Computed values

Task: estimate the B3LYP result for CuY in Pm-3m, No. 221.
Answer: volume 21.8 Å³ per atom